Calculated properties

According to r²SCAN+rVV10, Nb_4 on bare Si(100)-p(2×2) featuring buckled surface dimers, no passivation (lowest-energy flat-lying configuration) (remark: an atom lies within the surface; the flat form isn't level) has a d_min(Nb-Nb) in the cluster of 2.66 Å, a d_min(Si_surf) of 2.55 Å, a total Bader charge of the cluster of 2.60 e, a net Hirshfeld spin moment of the cluster of 1.4 Bohr magnetons and a cluster–substrate binding energy excluding the relaxation of the detached cluster (positive = bound) of 14.03 eV.